Calculated properties

formula & system & functional & remark & calculated slab band gap before the recoil [eV] \\
\hline
1L MoS$_2$ with 2.9 F_S substitutions per nm² & recoil ejection of MoF from the surface, outward-normal kick to the whole MoF group incl. shared ligands, 5 Mo-S and 1 F-Mo bonds to the surface, Mo 1.53 Å below the highest atom, 1.40 nm² cell, 0 K & r²SCAN & on a coarse k-mesh that may miss the band edges & 0.55 \\
aminated monoclinic HfO2(001), with 3.8 bridging NH2 and 3.8 bridging OH per nm², then modified (NH2 replaced by Br: 2.8 per nm²) & recoil ejection of Br from the surface, kick along the outward normal to the Br atom, which has 2 Br-Hf bonds to the surface and lies 0.15 Å below the highest atom, 1.06 nm² cell at 0 K & r²SCAN & on a coarse k-mesh that may miss the band edges & 4.03 \\